Simulation summary

| formula | symmetry | method | lowest optical phonon at the zone centre (negative if imaginary) [cm⁻¹] |
|---|---|---|---|
| Tl<sub>2</sub>MoB<sub>2</sub> | Imm2 | PET-MAD-S 1.6 (machine-learned potential) | 20.15 |
| BiSbS3 | R3m | PBE+D3(BJ) | 49.07 |